{"compound": "Cu4Hf3Si6", "space_group": "I4/mmm, tetragonal", "method": "DFT (r2SCAN)", "ratio of absorption cross-section to particle volume for a small sphere suspended in water at wavelengths of 400 to 700 nm [μm²/μm³]": 13, "ratio of absorption cross-section to particle volume for a small sphere suspended in water at wavelengths of 700 to 1350 nm [μm²/μm³]": 4.5}
{"compound": "Rh3Ni", "space_group": "P4/mmm, tetragonal", "method": "DFT (r2SCAN)", "ratio of absorption cross-section to particle volume for a small sphere suspended in water at wavelengths of 400 to 700 nm [μm²/μm³]": 7.5, "ratio of absorption cross-section to particle volume for a small sphere suspended in water at wavelengths of 700 to 1350 nm [μm²/μm³]": 1.6}
{"compound": "Ba2Zn4InSi3", "space_group": "P-4m2", "method": "DFT (r2SCAN)", "ratio of absorption cross-section to particle volume for a small sphere suspended in water at wavelengths of 400 to 700 nm [μm²/μm³]": 11, "ratio of absorption cross-section to particle volume for a small sphere suspended in water at wavelengths of 700 to 1350 nm [μm²/μm³]": 6.7}
{"compound": "Ca3CuAg", "space_group": "P21/m", "method": "DFT (r2SCAN)", "ratio of absorption cross-section to particle volume for a small sphere suspended in water at wavelengths of 400 to 700 nm [μm²/μm³]": 51, "ratio of absorption cross-section to particle volume for a small sphere suspended in water at wavelengths of 700 to 1350 nm [μm²/μm³]": 4.5}
{"compound": "NbPN3", "space_group": "Amm2, orthorhombic", "method": "DFT (r2SCAN)", "ratio of absorption cross-section to particle volume for a small sphere suspended in water at wavelengths of 400 to 700 nm [μm²/μm³]": 8.6, "ratio of absorption cross-section to particle volume for a small sphere suspended in water at wavelengths of 700 to 1350 nm [μm²/μm³]": 3.9}
{"compound": "Ga2Pd5LaCa", "space_group": "P4/mmm, tetragonal", "method": "DFT (r2SCAN)", "ratio of absorption cross-section to particle volume for a small sphere suspended in water at wavelengths of 400 to 700 nm [μm²/μm³]": 19, "ratio of absorption cross-section to particle volume for a small sphere suspended in water at wavelengths of 700 to 1350 nm [μm²/μm³]": 6.6}
{"compound": "Y5RuPd2", "space_group": "Pbam", "method": "DFT (r2SCAN)", "ratio of absorption cross-section to particle volume for a small sphere suspended in water at wavelengths of 400 to 700 nm [μm²/μm³]": 17, "ratio of absorption cross-section to particle volume for a small sphere suspended in water at wavelengths of 700 to 1350 nm [μm²/μm³]": 6.1}
{"compound": "AlAg2SrS4", "space_group": "I222, orthorhombic", "method": "DFT (r2SCAN)", "ratio of absorption cross-section to particle volume for a small sphere suspended in water at wavelengths of 400 to 700 nm [μm²/μm³]": 5.5, "ratio of absorption cross-section to particle volume for a small sphere suspended in water at wavelengths of 700 to 1350 nm [μm²/μm³]": 10}
{"compound": "PtY8Se3S4", "space_group": "R-3m, rhombohedral", "method": "DFT (r2SCAN)", "ratio of absorption cross-section to particle volume for a small sphere suspended in water at wavelengths of 400 to 700 nm [μm²/μm³]": 34, "ratio of absorption cross-section to particle volume for a small sphere suspended in water at wavelengths of 700 to 1350 nm [μm²/μm³]": 10}
{"compound": "ZnRh5Sc6", "space_group": "Immm, orthorhombic", "method": "DFT (r2SCAN)", "ratio of absorption cross-section to particle volume for a small sphere suspended in water at wavelengths of 400 to 700 nm [μm²/μm³]": 23, "ratio of absorption cross-section to particle volume for a small sphere suspended in water at wavelengths of 700 to 1350 nm [μm²/μm³]": 5.6}
{"compound": "SrCaLa2Se4", "space_group": "P2/m", "method": "r2SCAN+rVV10", "ratio of absorption cross-section to particle volume for a small sphere suspended in water at wavelengths of 400 to 700 nm [μm²/μm³]": 10, "ratio of absorption cross-section to particle volume for a small sphere suspended in water at wavelengths of 700 to 1350 nm [μm²/μm³]": 27}
{"compound": "Ga4Zn2Pd2Mg3", "space_group": "P-3m1, trigonal", "method": "DFT (r2SCAN)", "ratio of absorption cross-section to particle volume for a small sphere suspended in water at wavelengths of 400 to 700 nm [μm²/μm³]": 14, "ratio of absorption cross-section to particle volume for a small sphere suspended in water at wavelengths of 700 to 1350 nm [μm²/μm³]": 3.2}
{"compound": "CaRhZn11", "space_group": "C2/m", "method": "DFT (r2SCAN)", "ratio of absorption cross-section to particle volume for a small sphere suspended in water at wavelengths of 400 to 700 nm [μm²/μm³]": 15, "ratio of absorption cross-section to particle volume for a small sphere suspended in water at wavelengths of 700 to 1350 nm [μm²/μm³]": 3.0}
{"compound": "HfTiSn", "space_group": "P-62m", "method": "DFT (r2SCAN)", "ratio of absorption cross-section to particle volume for a small sphere suspended in water at wavelengths of 400 to 700 nm [μm²/μm³]": 15, "ratio of absorption cross-section to particle volume for a small sphere suspended in water at wavelengths of 700 to 1350 nm [μm²/μm³]": 4.5}
{"compound": "IrHfGe", "space_group": "Pnma, orthorhombic", "method": "DFT (r2SCAN)", "ratio of absorption cross-section to particle volume for a small sphere suspended in water at wavelengths of 400 to 700 nm [μm²/μm³]": 11, "ratio of absorption cross-section to particle volume for a small sphere suspended in water at wavelengths of 700 to 1350 nm [μm²/μm³]": 3.5}
{"compound": "Sr5GeSi2", "space_group": "I4/mcm, tetragonal", "method": "DFT (r2SCAN)", "ratio of absorption cross-section to particle volume for a small sphere suspended in water at wavelengths of 400 to 700 nm [μm²/μm³]": 14, "ratio of absorption cross-section to particle volume for a small sphere suspended in water at wavelengths of 700 to 1350 nm [μm²/μm³]": 3.9}